Computed values

We ran r2SCAN on the F-N pair (F_{O}–N_{O}) in C-type yttria (charge 0, atom: N with 4 Y at 2.20 to 2.27 Å, part of the defect) and found that its N Bader charge q (ground state) is -1.89 e.